First-principles data

* Co3Ga2Ge (Cmmm, #65): vdW-DF2 net magnetic moment 0.27 μB/atom
* AuCrS2 (R-3m, #166), (10-10) plane strained biaxially by +2%: WC net magnetic moment 0.00 μB/atom
* Li3RhO4 (Cmmm, #65), (010) plane strained biaxially by -1%: PBEsol net magnetic moment 0.00 μB/atom
* FeNiCu2 (I-4m2): r2SCAN net magnetic moment 0.97 μB/atom
* AuNiIn (F-43m, #216), lattice fixed to that of AuAgIn: PBEsol net magnetic moment 0.00 μB/atom
* Ba2RuGaO6 (Fm-3m, #225): PBEsol (remark: not the ground state) net magnetic moment 0.30 μB/atom
* D03 triiron silicide, -0.8% [001] uniaxial strain: LDA net magnetic moment 0.98 μB/atom; vs experiment: unstrained Fe3Si (D0_3, Fm-3m): saturation moment per atom 1.15 μB (polycrystal, 300 K, MPMS magnetometry)
* EuMn2P2 (P-3m1, #164), lattice fixed to that of EuMn2As2: HSE12s net magnetic moment 3.40 μB/atom
* Ba2V2Se2OF2 (I4/mmm, #139), +1.5% [100] uniaxial strain: PBEsol (remark: not the ground state; doubtful: two programs disagree under PBEsol) net magnetic moment 0.00 μB/atom
* Li2MnSnSe4 (I-4, #82), (001)-plane biaxial strain: +3%, cell clamped out of plane: PBEsol net magnetic moment 0.00 μB/atom
* CoPdPt2N (P4/mmm, #123), lattice fixed to that of CoPdNi2N: r2SCAN net magnetic moment 0.45 μB/atom
* SrMoF6 (P312, #149): PBEsol+U net magnetic moment 0.25 μB/atom
* rutile vanadium dioxide (P42/mnm, #136), (110) plane strained biaxially by +1.5%: HSEsol net magnetic moment 0.33 μB/atom
* Cu3CdZn2O6 (P3m1, #156): PBEsol net magnetic moment 0.00 μB/atom
* D019 Mn3Ge, ε = -2.25% along [0001], all other strain components zero: OFR2 net magnetic moment 2.34 μB/atom; vs experiment: unstrained Mn3Ge (D0_22, I4/mmm): saturation moment per atom 0.23 μB (298 K, composition Mn3.4Ge)
* Cr3Si (Fm-3m), +1.6% uniaxial strain along [001], other dimensions held: r2SCAN-L (remark: doubtful) net magnetic moment 0.50 μB/atom
* ZrMo3S5Te3 (P3m1): r2SCAN net magnetic moment 0.07 μB/atom
* MgCu2VTe4 (I-42m, #121): r2SCAN net magnetic moment 0.13 μB/atom
* NiCoS2 (P-4m2, #115): r2SCAN+rVV10 (remark: not the ground state) net magnetic moment 0.55 μB/atom
* BaCu3O4 (Cmmm), +3% uniaxial strain along [001]: PBEsol net magnetic moment 0.05 μB/atom
* Ti3Mn2Fe (P4/mmm), +3% biaxial strain in the (001) plane: PBEsol+SOC net magnetic moment 0.21 μB/atom
* chromium(II) sulfide (CrS) (P63/mmc, #194), lattice fixed to that of CrSe: r2SCAN+rVV10 net magnetic moment 2.00 μB/atom
* CeCuAl3 (Fmm2): rev-vdW-DF2 net magnetic moment 0.13 μB/atom
* Nb3Co2In3 (P-62m, #189): PBEsol+SOC net magnetic moment 0.25 μB/atom
* ScFePt2 (C2/m, #12): PBEsol+SOC net magnetic moment 0.70 μB/atom
* NiC2N2SeS (Cm, #8), ε = +3% along [010], all other strain components zero: r2SCAN net magnetic moment 0.29 μB/atom
* GdAgO (P4/nmm, #129): PBEsol+SOC net magnetic moment 2.31 μB/atom
* Ni6FeSb (Cmmm, #65): HSE06 net magnetic moment 0.90 μB/atom
* SrTiF5 (C2/c, #15), under 4.5 GPa: r2SCAN net magnetic moment 0.14 μB/atom
* Ru2MnGa (Fm-3m), on the lattice of Co2MnGa: r2SCAN+rVV10 net magnetic moment 0.54 μB/atom
* Ca2CoO3 (P-3m1), on the lattice of Ca2MnO3: r2SCAN+rVV10 net magnetic moment 0.50 μB/atom
* CuAgCoBr4 (I-4, #82), +1.5% [110] uniaxial strain: r2SCAN+rVV10 net magnetic moment 0.43 μB/atom